gaseous SiH3(hmds), name: (bis(trimethylsilyl)amino)silane by G0W0@ωB97X-D3(BJ)//ωB97X-D3(BJ) (remark: not checked against measurements) -> E_B of occupied level 15 (numbered from the HOMO, degenerate levels grouped) 22.0 eV, E_B of occupied level 16 (numbered from the HOMO, degenerate levels grouped) 22.8 eV, E_B of occupied level 17 (numbered from the HOMO, degenerate levels grouped) 22.9 eV, E_B of occupied level 18 (numbered from the HOMO, degenerate levels grouped) 25.5 eV